Computed values

GaAl$_7$N$_8$ [Cm, No. 8], $\mathrm{B_{i}}$ defect, ordered alloy; DD-RSH-CAM (remark: a lower state may be missing; this method missed its lab check on levels); ZPL energy for hole capture by the +2 charge state 3.03 eV; lattice reorganization energy λ (h⁺ capture, initial q = +2) 1.43 eV; avg. phonon energy (h⁺ capture at q = +2) 88 meV; lower bound on the Huang–Rhys factor S for hole capture in charge state +2 16.3; classical activation barrier to radiationless hole capture at a centre of charge +2 0.44 eV; photoluminescence peak energy for radiative recombination of a valence-band hole with the defect in charge state +2 1.60 eV
alpha-GeSe [Pnma], B on Ge's site; r2SCAN+rVV10 with HSE06 band edges (remark: this method missed its lab check on levels); ZPL energy for hole capture by the -1 charge state 0.86 eV; lattice reorganization energy λ (h⁺ capture, initial q = -1) 0.64 eV; avg. phonon energy (h⁺ capture at q = -1) 28 meV; lower bound on the Huang–Rhys factor S for hole capture in charge state -1 22.4; classical activation barrier to radiationless hole capture at a centre of charge -1 0.02 eV
2H-MoS$_2$ [P6$_3$/mmc, No. 194], $\mathrm{Sn_{S}}$ defect; DD-RSH-CAM; zero-phonon line energy E$_{ZPL}$ for capture of an electron by the defect with charge 0 0.82 eV; E$_{rel}$ (e⁻ capture at q = 0) 0.15 eV; average phonon energy ⟨ħω⟩ for electron trapping at a defect of charge 0 25 meV; lower bound on the Huang–Rhys factor S for electron capture in charge state 0 6.0; classical barrier height E$_b$ for radiationless electron capture at defect charge 0 0.76 eV; emission peak energy for radiative electron capture in charge state 0 0.67 eV
4H-SiC, $\mathrm{Pt_{C}}$ defect, 2a site, CN = 4 (Si), d$_{avg}$ = 1.89 Å; r2SCAN with HSE06 band edges; ZPL energy for hole capture by the +1 charge state 2.09 eV; lattice reorganization energy λ (h⁺ capture, initial q = +1) 0.55 eV; avg. phonon energy (h⁺ capture at q = +1) 52 meV; classical activation barrier to radiationless hole capture at a centre of charge +1 1.07 eV; PL FWHM (300 K, hole capture, initial charge +1) 0.46 eV
MgO [Fm-3m], Cu on Mg's site; r2SCAN with HSE06 band edges (remark: this method missed its lab check on levels); ZPL energy for hole capture by the -1 charge state 3.86 eV; lattice reorganization energy λ (h⁺ capture, initial q = -1) 1.25 eV; avg. phonon energy (h⁺ capture at q = -1) 67 meV; lower bound on the Huang–Rhys factor S for hole capture in charge state -1 18.6; classical activation barrier to radiationless hole capture at a centre of charge -1 1.36 eV; PL FWHM (300 K, hole capture, initial charge -1) 0.74 eV
Y$_3$Al$_5$O$_{12}$ garnet, $\mathrm{Si_{O}}$ defect; r2SCAN with HSE06 band edges (remark: an unsure finite-size correction); ZPL energy for hole capture by the +2 charge state 3.75 eV; lattice reorganization energy λ (h⁺ capture, initial q = +2) 1.74 eV; PL FWHM (300 K, hole capture, initial charge +2) 0.84 eV
HfZrO$_4$ [P2$_1$, No. 4], $\mathrm{Al_{i}}$ defect, ordered alloy; HSE06 (remark: a lower state may be missing; a charge may not be stable; this method missed its lab check on levels); ZPL energy for hole capture by the +2 charge state 4.50 eV; lattice reorganization energy λ (h⁺ capture, initial q = +2) 0.95 eV; photoluminescence peak energy for radiative recombination of a valence-band hole with the defect in charge state +2 3.55 eV; PL FWHM (300 K, hole capture, initial charge +2) 0.63 eV
c-BN, $\mathrm{Mg_{i}}$ defect; DD-RSH-CAM (remark: a lower state may be missing; this method missed its lab check on levels); ZPL energy for hole capture by the +1 charge state 4.09 eV; lattice reorganization energy λ (h⁺ capture, initial q = +1) 1.32 eV; avg. phonon energy (h⁺ capture at q = +1) 89 meV; lower bound on the Huang–Rhys factor S for hole capture in charge state +1 14.8; classical activation barrier to radiationless hole capture at a centre of charge +1 1.46 eV; photoluminescence peak energy for radiative recombination of a valence-band hole with the defect in charge state +1 2.78 eV
bromellite (BeO), $\mathrm{As_{O}}$ defect; DD-RSH-CAM (remark: this method missed its lab check on levels); ZPL energy for hole capture by the -1 charge state 6.04 eV; lattice reorganization energy λ (h⁺ capture, initial q = -1) 1.20 eV; avg. phonon energy (h⁺ capture at q = -1) 113 meV; lower bound on the Huang–Rhys factor S for hole capture in charge state -1 10.6; classical activation barrier to radiationless hole capture at a centre of charge -1 4.89 eV; photoluminescence peak energy for radiative recombination of a valence-band hole with the defect in charge state -1 4.84 eV
monoclinic HfO2 [P21/c], Ce on Hf's site; DD-RSH-CAM (remark: not checked against measurements); ZPL energy for hole capture by the -1 charge state 4.45 eV; lattice reorganization energy λ (h⁺ capture, initial q = -1) 1.14 eV; avg. phonon energy (h⁺ capture at q = -1) 79 meV; lower bound on the Huang–Rhys factor S for hole capture in charge state -1 14.5; classical activation barrier to radiationless hole capture at a centre of charge -1 2.39 eV; photoluminescence peak energy for radiative recombination of a valence-band hole with the defect in charge state -1 3.30 eV
α-AlF$_3$, $\mathrm{C_{i}}$ defect; r2SCAN with HSE06 band edges (remark: a lower state may be missing); zero-phonon line energy E$_{ZPL}$ for capture of an electron by the defect with charge +1 6.08 eV; E$_{rel}$ (e⁻ capture at q = +1) 2.22 eV; average phonon energy ⟨ħω⟩ for electron trapping at a defect of charge +1 108 meV; lower bound on the Huang–Rhys factor S for electron capture in charge state +1 20.6; classical barrier height E$_b$ for radiationless electron capture at defect charge +1 1.68 eV; 300 K emission peak width (FWHM) for capture of a CBM electron by the +1 charge state 1.17 eV
ZnTe [F$\bar{4}$3m, No. 216], $\mathrm{C_{Te}}$ defect; DD-RSH-CAM; zero-phonon line energy E$_{ZPL}$ for capture of an electron by the defect with charge -1 2.07 eV; E$_{rel}$ (e⁻ capture at q = -1) 0.36 eV; average phonon energy ⟨ħω⟩ for electron trapping at a defect of charge -1 33 meV; lower bound on the Huang–Rhys factor S for electron capture in charge state -1 10.6; classical barrier height E$_b$ for radiationless electron capture at defect charge -1 2.07 eV; emission peak energy for radiative electron capture in charge state -1 1.72 eV
Al$_7$BN$_8$ [Cm, No. 8], $\mathrm{Sn_{B}}$ defect, ordered alloy; r2SCAN with HSE06 band edges (remark: this method missed its lab check on levels); ZPL energy for hole capture by the -1 charge state 3.68 eV; lattice reorganization energy λ (h⁺ capture, initial q = -1) 1.58 eV; avg. phonon energy (h⁺ capture at q = -1) 47 meV; lower bound on the Huang–Rhys factor S for hole capture in charge state -1 34.0; classical activation barrier to radiationless hole capture at a centre of charge -1 0.69 eV; PL FWHM (300 K, hole capture, initial charge -1) 0.76 eV
InAl$_7$N$_8$ [Cm, No. 8], $\mathrm{Ti_{i}}$ defect, ordered alloy; DD-RSH-CAM (remark: a lower state may be missing; this method missed its lab check on levels); ZPL energy for hole capture by the +2 charge state 2.66 eV; lattice reorganization energy λ (h⁺ capture, initial q = +2) 0.85 eV; avg. phonon energy (h⁺ capture at q = +2) 83 meV; lower bound on the Huang–Rhys factor S for hole capture in charge state +2 10.3; classical activation barrier to radiationless hole capture at a centre of charge +2 0.96 eV; photoluminescence peak energy for radiative recombination of a valence-band hole with the defect in charge state +2 1.81 eV
β-Si3N4 [P63/m], interstitial Mn; r2SCAN with HSE06 band edges (remark: a lower state may be missing); zero-phonon line energy E$_{ZPL}$ for capture of an electron by the defect with charge +2 2.98 eV; E$_{rel}$ (e⁻ capture at q = +2) 0.55 eV; average phonon energy ⟨ħω⟩ for electron trapping at a defect of charge +2 88 meV; lower bound on the Huang–Rhys factor S for electron capture in charge state +2 6.3; classical barrier height E$_b$ for radiationless electron capture at defect charge +2 2.66 eV; 300 K emission peak width (FWHM) for capture of a CBM electron by the +2 charge state 0.54 eV
cubic perovskite SrTiO$_3$, $\mathrm{Ru_{Sr}}$ defect; r2SCAN with HSE06 band edges; ZPL energy for hole capture by the +1 charge state 1.82 eV; lattice reorganization energy λ (h⁺ capture, initial q = +1) 0.77 eV; avg. phonon energy (h⁺ capture at q = +1) 63 meV; lower bound on the Huang–Rhys factor S for hole capture in charge state +1 12.2; classical activation barrier to radiationless hole capture at a centre of charge +1 0.35 eV; PL FWHM (300 K, hole capture, initial charge +1) 0.57 eV